Calculated properties

- zinc-blende ZnSe, lithium–indium complex (Li(Zn)–In(Zn)), q = 0, point group Cs: HSE06 at r2SCAN's lattice average Li–Se bond length (4 bonds of the defect Li, 64-site supercell, single k-point) 2.448 angstrom